## Ga8Pd3Y3 (Immm)
r²SCAN results
ε_2^inter(3 eV): 19
ε_2^inter(5 eV): 7.9

## CeNbO5Rb (C2/c)
r2SCAN shifted to the HSE06 gap results
photon energy at which the direct absorption coefficient reaches 1 μm⁻¹: 4.53 eV
calculated absorption threshold measured from the band-gap energy: 0.58 eV
photon energy at which the direct absorption coefficient reaches 10 μm⁻¹: 4.74 eV
linear absorption coefficient (direct transitions, 589 nm): 0.00 per μm
ideal solar conversion efficiency of a 0.5 micron thick PV cell without phonon-assisted absorption: 0.0 %

## CaSn5Te6 (C2/m)
r2SCAN+rVV10 results
electron band mass: 0.21 mₑ

## LiO4RuSn (Imma)
r²SCAN results
avg. Bader charge (Li): 0.91 e
avg. Bader charge (Sn): 2.48 e
avg. Bader charge (Ru): 1.45 e
avg. Bader charge (O): -1.21 e

## C2RhSTi4 (P-6m2)
r²SCAN results
principal component of the electric field gradient at the rhodium site: 15.6 ×10²¹ V/m²
EFG asymmetry parameter η at the Rh site: 0.00
principal component of the electric field gradient at the carbon site: 0.30 ×10²¹ V/m²
EFG asymmetry parameter η at the C site: 0.00
principal component of the electric field gradient at the sulfur site: 2.90 ×10²¹ V/m²
EFG asymmetry parameter η at the S site: 0.00

## Eu2MgNpO6 (C2/m)
r2SCAN+U results
average atomic basin volume of europium from Bader analysis: 16.9 Å^3
average atomic basin volume of magnesium from Bader analysis: 4.7 Å^3
average atomic basin volume of neptunium from Bader analysis: 14.6 Å^3
average atomic basin volume of oxygen from Bader analysis: 13.8 Å^3

## BiO4Te (C2/c)
r²SCAN results
λ at the reflectance dip: 730 nm
R at the reflectance dip: 8 %

## Ag2PSe5 (P1)
r2SCAN+rVV10 results
small-sphere absorption in water over the 400–700 nm range: 9.1 μm²/μm³
small-sphere absorption in water over the 700–1350 nm range: 6.9 μm²/μm³

## C7H12INO (P-1)
r2SCAN+rVV10 results
avg. Bader charge (C): 0.26 e
avg. Bader charge (H): 0.07 e
avg. Bader charge (O): -1.26 e
avg. Bader charge (N): -1.33 e
avg. Bader charge (I): -0.06 e

## BiGeO6Sb (P-31c)
r²SCAN results
in-plane (ab) electron effective mass: 0.37 mₑ
effective electron mass in the c direction: 0.71 mₑ

## CuLaNi3Zn (P2/m)
r²SCAN results
electron occupation of the 5d subshell per lanthanum atom: 2.6
occupied La 5d band centre relative to E_F: -2.88 eV
electron occupation of the 4f subshell per lanthanum atom: 0.2
occupied La 4f band centre relative to E_F: -1.92 eV
electron occupation of the 3d subshell per nickel atom: 8.9
occupied Ni 3d band centre relative to E_F: -1.75 eV

## MnGeO2 (P21)
HSE06 results
calculated smallest valence-to-conduction band separation at the same k-point: 2.68 eV

## CoSbTe (P2/m)
r²SCAN results
Co 3d partial density of states at the Fermi level per eV per Co atom: 0.28
Sb 5s partial density of states at the Fermi level per eV per Sb atom: 0.014
Sb 5p partial density of states at the Fermi level per eV per Sb atom: 0.17
Te 5s partial density of states at the Fermi level per eV per Te atom: 0.023
Te 5p partial density of states at the Fermi level per eV per Te atom: 0.15

## Ca4Fe3CrO10 (P21/c)
r2SCAN+U results
energy separation to the next valence band of the same spin: 0.40 eV

## Ga2IrNi2RhTi2 (P-4m2)
r²SCAN results
B_0: 203 GPa

## AgCl6Re (R-3)
r²SCAN results
principal component of the electric field gradient at the silver site: -0.88 ×10²¹ V/m²
EFG asymmetry parameter η at the Ag site: 0.00
principal component of the electric field gradient at the rhenium site: -4.32 ×10²¹ V/m²
EFG asymmetry parameter η at the Re site: 0.00
absolute value of eQV_zz/h at the rhenium nucleus: 203 MHz
highest zero-field quadrupole resonance frequency of the Re nuclei: 60.8 MHz

## Li3Ca2NbO6 (C2/m)
r2SCAN with spin–orbit coupling results
hole-band spin splitting: 0.00 meV
spin-splitting parameter α of the valence band: 0.00 eV Å
spin-orbit-induced spin splitting in the conduction band: 0.00 meV
conduction band spin splitting parameter α_c: 0.00 eV Å

## KRbSe3Si (C2/m)
r2SCAN+rVV10 results
nearest-neighbour bond length d(Si–Se): 2.22 angstrom
nearest-neighbour bond length d(K–Se): 3.29 angstrom
nearest-neighbour bond length d(Rb–Se): 3.36 angstrom

## Au2Ba13 (P-1)
r²SCAN results
DOS at E_F with SOC: 0.96 per eV per atom

## CuBe2GaTe4 (I-42m)
r2SCAN+rVV10 results
principal component of the electric field gradient at the copper site: -0.169 ×10²¹ V/m²
EFG asymmetry parameter η at the Cu site: 0.00
absolute value of eQV_zz/h at the copper nucleus: 0.898 MHz
highest zero-field quadrupole resonance frequency of the Cu nuclei: 0.449 MHz
principal component of the electric field gradient at the beryllium site: 0.062 ×10²¹ V/m²
EFG asymmetry parameter η at the Be site: 0.00

## BaGa4Ir2Rh (R-3m)
r²SCAN results
lightness (L*): 76
color coordinate a*: -4
b*: 5
C* value in CIELAB color space: 6

## CaLa8Ru4 (C2/m)
r²SCAN results
average atomic basin volume of calcium from Bader analysis: 37.8 Å^3
average atomic basin volume of lanthanum from Bader analysis: 31.8 Å^3
average atomic basin volume of ruthenium from Bader analysis: 32.0 Å^3

## CuHf2In2Ni3 (P3m1)
r²SCAN results
lightness (L*): 73
color coordinate a*: -5
b*: -2
C* value in CIELAB color space: 5

## Ga5Mg2 (I4/mmm)
r²SCAN results
ε_2^inter(3 eV): 22
ε_2^inter(5 eV): 3.7

## Zr7Rh2Pt2 (Imm2)
r²SCAN results
ε_2^inter(3 eV): 13
ε_2^inter(5 eV): 11

## K2Ru(OH)6 (P-1)
r²SCAN results
atomic volume: 10 Å³ per atom

## rossite (CaV2O6·4H2O)
r2SCAN with spin–orbit coupling results
hole-band spin splitting: 0.00 meV
spin-splitting parameter α of the valence band: 0.00 eV Å
spin-orbit-induced spin splitting in the conduction band: 0.00 meV
conduction band spin splitting parameter α_c: 0.00 eV Å

## B2CuF8Rb (R-3)
r2SCAN with spin–orbit coupling results
electronic band gap at the r2SCAN+SOC level: 2.13 eV

## La3Ni (P21/m)
r²SCAN results
density of states at the Fermi energy: 1.11 per eV per atom

## Ti12NiAl3 (P4/mmm)
r²SCAN results
magnetization M: 0.0 μ_B/atom

## Mg2Ru2Ge (P4/mbm)
r²SCAN results
remark: metallic, and in good metals electrons carry most of the heat
bulk modulus divided by modulus of rigidity: 2.49
longitudinal speed of sound: 5.44 km s⁻¹
transverse sound velocity: 2.78 km s⁻¹
average speed of sound: 3.12 km s⁻¹
θ_D: 363 K
amorphous limit of the lattice thermal conductivity: 0.94 W m-1 K-1

## Cl6Cs2CuHg (I4/mmm)
r2SCAN+U+rVV10 results
enthalpy of formation: -1.4 eV atom⁻¹